## Si2H6 adsorbate on a fluorinated α-Al2O3(0001) slab, 15.3 bridging F atoms/nm², 0.73 intact molecules per nm²
r2SCAN+rVV10 results
adsorption-induced vacuum level shift: 0.04 eV

## cyclo[CH(SiI)CHCHCHCH] on the (111) face of C54 TiSi2, Si-terminated
rev-vdW-DF2 results
remark: some starts fell apart, so it may be short-lived
net atoms-in-molecules (AIM) charge of the adsorbate: -0.22 e
adsorption-induced work function change at a coverage of one adsorbate per 1.36 nm²: -0.27 eV
ω_max of the adsorbate (harmonic): 3144 1/cm

## amorphous oxide with a metal composition of In:Ga:Zn = 10:1:1, Ga atom (bonded to 4 O; 3.15 Å from the defect) at interstitial H (charge -1; as H on metal; nearest metals In at 1.9 Å, In at 2.3 Å, In at 2.9 Å, Ga at 3.1 Å and Ga at 3.4 Å)
HSE06 on r2SCAN geometries results
remark: such values missed their lab check; a learned potential made the glass; usually not the lowest form at this charge
⁷¹Ga quadrupolar coupling constant C_Q: -15.8 MHz

## clean ruthenium (0001) versus OH-terminated amorphous SiO2 (4.1 OH/nm²), initial uptake of bis(cyclopentadienyl)ruthenium after the inhibitor butylphosphonic acid (100 Pa; a layer with a one-molecule gap in each cell wherever it stays), p_precursor = 10 Pa
transition-state theory on rev-vdW-DF2//r2SCAN+rVV10 (no better than guessing on published processes) results
remark: this method missed its lab check on sticking probabilities; first steps on ideal surfaces, not a film's selectivity; one patch of a glass that a learned potential made; the slab has a lower form; this approach missed its lab check on selectivity; uptake on Ru(0001) is rough
orders of magnitude by which uptake on Ru(0001) is faster than on SiO2 at 150 °C: -1.7
orders of magnitude by which uptake on Ru(0001) is faster than on SiO2 at 250 °C: -1.3